DFT results

CrB (chromium monoboride) (space group Cmcm, #63) (under biaxial strain of -0.8% in the (001) plane) was studied in PBEsol, where its longest Cr–X distance (X = first-shell neighbor) equals 2.228 angstrom and its ε⊥ (normal to the (001) plane) equals 0.458 %.

Within PBEsol, Na3Cr3GeO8 (space group P2/m, #10) (uniaxial strain ε = +1% along [010]) is found to have a longest Cr–X distance (X = first-shell neighbor) of 2.005 angstrom and an average lateral strain of -0.213 %.

KLaCrO3 (space group C2) (+2.4% biaxial strain in the (001) plane) was studied in PBEsol, where its longest Cr–X distance (X = first-shell neighbor) equals 2.013 angstrom and its ε⊥ (normal to the (001) plane) equals -0.972 %.

Within PBEsol, Cr2AlB2 (space group Cmmm, #65) (under biaxial strain of -1% in the (100) plane) is found to have a longest Cr–X distance (X = first-shell neighbor) of 2.150 angstrom and an ε⊥ (normal to the (100) plane) of 0.442 %.

MoCrO6 (space group Amm2, #38) (under biaxial strain of -0.75% in the (001) plane) was studied in r2SCAN, where its longest Cr–X distance (X = first-shell neighbor) equals 1.766 angstrom and its ε⊥ (normal to the (001) plane) equals 1.048 %.

Within PBEsol, LiCrTiO4 (space group Imma) (+2.4% biaxial strain in the (010) plane) is found to have a longest Cr–X distance (X = first-shell neighbor) of 2.007 angstrom and an ε⊥ (normal to the (010) plane) of -1.313 %.

Within rev-vdW-DF2, CrPS4 (chromium thiophosphate) (space group C2/m, #12) (under biaxial strain of -1.5% in the (001) plane) is found to have a longest Cr–X distance (X = first-shell neighbor) of 2.414 angstrom and an ε⊥ (normal to the (001) plane) of 1.382 %.

NaCrO2 (space group C2/m) (+1.5% uniaxial strain along [001]) was studied in PBEsol, where its longest Cr–X distance (X = first-shell neighbor) equals 2.006 angstrom and its average lateral strain equals -0.348 %.

Within LDA, Cr5Te8 (space group C2/m) (+2% biaxial strain in the (001) plane) is found to have a longest Cr–X distance (X = first-shell neighbor) of 2.826 angstrom and an ε⊥ (normal to the (001) plane) of -1.328 %.

Within LDA, Hf3Nb3CrN7 (space group Cm, #8) (under biaxial strain of -1.5% in the (010) plane) is found to have a longest Cr–X distance (X = first-shell neighbor) of 2.164 angstrom and an ε⊥ (normal to the (010) plane) of 1.091 %.

Within PBE, KFeCr2O8 (space group C2/m) (+2% biaxial strain in the (001) plane) is found to have a longest Cr–X distance (X = first-shell neighbor) of 1.687 angstrom and an ε⊥ (normal to the (001) plane) of -1.822 %.

VCrSe2 (space group C2/m, #12) (uniaxial strain ε = +2.4% along [010]) was studied in PBE, where its longest Cr–X distance (X = first-shell neighbor) equals 2.976 angstrom and its average lateral strain equals -0.696 %.

Within r2SCAN, TaWCr2P4 (space group Amm2, #38) is found to have a longest Cr–X distance (X = first-shell neighbor) of 2.387 angstrom.

Within PBE, PdCrO2 (space group C2/m, #12) (uniaxial strain ε = +3% along [010]) is found to have a longest Cr–X distance (X = first-shell neighbor) of 1.998 angstrom and an average lateral strain of -0.695 %.

Within PBEsol, HfZr2Cr (space group Pmmm) (-2% biaxial strain in the (010) plane) is found to have a longest Cr–X distance (X = first-shell neighbor) of 3.416 angstrom and an ε⊥ (normal to the (010) plane) of 2.182 %.

YCr5Fe7 (space group Imm2, #44) (under biaxial strain of +1% in the (001) plane) was studied in PBEsol, where its longest Cr–X distance (X = first-shell neighbor) equals 2.631 angstrom and its ε⊥ (normal to the (001) plane) equals -0.697 %.